Computed values

With non-SCC DFTB (tight binding), we obtain for low quartz (silica) (under +2.25% shear between [11̄00] and [0001]) a lowest q = 0 optical phonon frequency ν_opt (minus sign if imaginary) of 107.6 cm^-1.

Calculations on rhombohedral C7 Si4 Zr3 (R3m, No. 160) with MACE-MPA-0 (machine-learned potential) yield a lowest q = 0 optical phonon frequency ν_opt (minus sign if imaginary) of -64.47 cm^-1.

With r²SCAN+D3(BJ), we obtain for InGa3Te2Se2 (R3m) (+1% biaxial strain in the (0001) plane, other dimensions held) a lowest q = 0 optical phonon frequency ν_opt (minus sign if imaginary) of 17.27 cm^-1.

With PET-MAD-S 1.6 (machine-learned potential), we obtain for hexagonal Au1 C2 Nb4 Si1 (P6̄m2, No. 187) a lowest q = 0 optical phonon frequency ν_opt (minus sign if imaginary) of 76.40 cm^-1.